First-principles data

Formula & Space group & Theory & Calculated onset–gap separation (E$_{onset}$ − E$_{gap}$) [eV] & Direct absorption edge (α = 10 μm⁻¹) [eV] & Ideal solar conversion efficiency of a 0.5 micron thick PV cell without phonon-assisted absorption [%] \\
\hline
Cs$_3$RbAg$_2$F$_9$ & P$\bar{3}$m1 & r²SCAN shifted to the HSE06 gap & 0.05 & 1.13 & 28.9 \\